Simulation summary

1. Rb$_{3}$SSe$_{2}$ (space group P$\bar{6}$2m, No. 189): r2SCAN+rVV10 ΔE(VB1–VB2) 0.00 eV
2. MnCuAu4 (space group P4/mmm): DFT (r2SCAN) manganese 3d density of states at the Fermi energy per eV per manganese atom 0.29, copper 3d density of states at the Fermi energy per eV per copper atom 0.12, gold 5d density of states at the Fermi energy per eV per gold atom 0.065
3. AgH4F5 (space group I41/a): DFT (r2SCAN) average QTAIM charge of Ag 0.85 e, average QTAIM charge of H 0.75 e, average QTAIM charge of F -0.77 e
4. Ag$_{3}$Cs$_{3}$S$_{8}$Ta$_{2}$ (space group C2, No. 5): r2SCAN+rVV10 effective electron mass in the b direction 1.1 m₀, conduction-band effective mass at 14° from the a axis 1.3 m₀, electron effective mass at 14° from c* 2.3 m₀